| Formula | Symmetry | Case | Functional | Calculated VBM–CBM gap [eV] |
|---|---|---|---|---|
| AsGaInP | Pmm2, #25 | - | PW91 | 0.29 |
| Sb6STe8 | - | sheet, +2.4% biaxial strain in its plane | PBEsol | 0.37 |
| Hf2N | P42/mnm, #136 | P = 8 GPa | r2SCAN | 0.00 |
| O3SiZn | Ibam, #72 | (001) in-plane biaxial strain of -0.75% | PBE | 3.42 |